Within HSE, an Al vacancy in the interfacial region of pseudomorphic Al₀.₂₅Ga₀.₇₅N on GaN(0001) (6.1 Å into the Al0.25Ga0.75N from interface 2, the N face, (000-1), of GaN against Al0.25Ga0.75N, at a site bonded to 4 N) (remark: one site in one model; this method missed its lab check) is found to have an effective correlation energy U (charge -1) of 0.39 eV. Within HISS, interstitial O near the SiO₂/Al₀.₂₅Ga₀.₇₅N interfaces on both polar faces (0.4 Å into the amorphous SiO2 from interface 2, the N face, (000-1), of Al0.25Ga0.75N against SiO2, bonded to 1 N + 1 Si at charge +1, bonded to 1 Al + 1 Ga + 1 Si at charge -2) (remark: one site in one model; not converged with the cell's size; the same calculation in HSE06 missed its lab check) is found to have an effective correlation energy U (charge -1) of -1.07 eV. Within HSE, a Si vacancy near the Si₄O₅N₂/Si(001) interface (7.7 Å into the Si from interface 1, at a site bonded to 4 Si) (remark: one site in one model; a broken-symmetry spin state; this method missed its lab check) is found to have an effective correlation energy U (charge -1) of 0.33 eV. an O monovacancy close to the am-Al₂O₃/beta-Ga₂O₃(2̄01) heterointerface (3.1 Å into the amorphous Al2O3 from interface 1, at a site bonded to 3 Al) was studied in TASK (remark: one site in one model; a lower structure may be missing; the same calculation in HSE06 missed its lab check), where its effective correlation energy U (charge +1) equals -0.83 eV. H_i in the interfacial region of SiO₂ on Si(110) (3.0 Å into the amorphous SiO2 from interface 2, bonded to 1 O at charge +1, bonded to 1 Si at charge -1) was studied in r²SCAN (remark: one site in one model; its rebonding leaves an atom further out short of a bond; the H stays a proton, with its electrons on the stack's own atoms; its depth differs with its charge; the same calculation in HSE06 missed its lab check), where its effective correlation energy U (charge 0) equals -0.23 eV. Within r²SCAN, a Ge vacancy near the HfO₂/Ge(001) interface (1.8 Å into the Ge from interface 1, the upper (001) face of Ge against HfO2, at a site bonded to 4 Ge) (remark: one site in one model; includes a wider rearrangement of the stack; not converged with the cell's size; the same calculation in HSE06 missed its lab check) is found to have an effective correlation energy U (charge 0) of -1.98 eV, an effective correlation energy U (charge -1) of 1.07 eV, an effective correlation energy U (charge -2) of 1.10 eV and an effective correlation energy U (charge -3) of -0.74 eV. Within HSE, substitutional C on the Si site near the SiO₂/4H-SiC(112̄0) interface (2.1 Å into the amorphous SiO2 from interface 2, at a site bonded to 4 O) (remark: one site in one model; includes a wider rearrangement of the stack; its rebonding leaves an atom further out short of a bond; involves a charge that breaks a bond of the interface's own; not converged with the cell's size; its depth differs with its charge; this method missed its lab check) is found to have an effective correlation energy U (charge -1) of 0.56 eV. Within HSE, an In vacancy near the interface of Al₂O₃ on In-terminated InP(001) (3.5 Å into the InP from interface 1, the upper cation-terminated (001) face of InP against Al2O3, at a site bonded to 4 P) (remark: one site in one model; includes a wider rearrangement of the stack; this method missed its lab check) is found to have an effective correlation energy U (charge -2) of -0.72 eV. Within HSE, O at an interstitial site in amorphous In-Ga-Zn oxide (In:Ga:Zn = 3:2:1 at. ratio) (at a site where it rests at charge 0 as a peroxide ion, with O bonded to Ga at 1.88 Å, In at 2.26 Å, and O bonded to In at 2.10 Å, In at 2.24 Å) (remark: a learned potential made the glass; not checked against measurements, and a related check on crystals missed; a single hole may be bound too weakly; one site in one model) is found to have an effective correlation energy U of -1.32 eV. Within r²SCAN, V_Si near the Al₂O₃/4H-SiC(0001) interface (0.8 Å into the 4H-SiC from interface 1, the Si face, (0001), of 4H-SiC against Al2O3, at a site bonded to 3 C + 1 O) (remark: one site in one model; the defect moves or rebonds away from this site; a broken-symmetry spin state; the same calculation in HSE06 missed its lab check) is found to have an effective correlation energy U (charge +1) of 0.18 eV. a Ge vacancy near the GeO₂/Ge(001) interface (0.9 Å into the Ge from interface 1, at a site bonded to 2 Ge + 2 O) was studied in r²SCAN (remark: one site in one model; includes a wider rearrangement of the stack; the carrier is trapped on other atoms nearby; not converged with the cell's size; the same calculation in HSE06 missed its lab check), where its effective correlation energy U (charge -2) equals 0.52 eV. Si on Hf's site near the interface of monoclinic HfO2(001) on amorphous SiO2 (5.8 Å into the monoclinic HfO2 from interface 1, at a site bonded to 7 O) was studied in r²SCAN (remark: one site in one model; its depth differs with its charge; the same calculation in HSE06 missed its lab check), where its effective correlation energy U (charge 0) equals 3.91 eV. Within HSE, As-on-Ga substitution close to the Al₂O₃/In₀.₅Ga₀.₅As(110) heterointerface (9.1 Å into the In0.5Ga0.5As from interface 2, the lower (110) face of In0.5Ga0.5As against Al2O3, at a site bonded to 4 As) (remark: one site in one model; this method missed its lab check) is found to have an effective correlation energy U (charge +1) of 0.35 eV. Within TASK, O_i near the a-HfO₂/a-InGaZnO₄ interface (0.7 Å into the amorphous InGaZnO4 from interface 1, bonded to 1 In + 1 O at charge +1, bonded to 1 Ga + 1 In + 1 Zn at charge -2) (remark: one site in one model; the defect moves or rebonds away from this site; its depth differs with its charge; the same calculation in HSE06 missed its lab check) is found to have an effective correlation energy U (charge 0) of 1.50 eV. Within HSE, V_Ga near the interface of pseudomorphic Al₀.₅Ga₀.₅N on GaN(0001) (4.1 Å into the Al0.5Ga0.5N from interface 1, the Ga face, (0001), of GaN against Al0.5Ga0.5N, at a site bonded to 4 N) (remark: one site in one model; this method missed its lab check) is found to have an effective correlation energy U (charge -1) of 0.41 eV and an effective correlation energy U (charge -2) of 0.35 eV.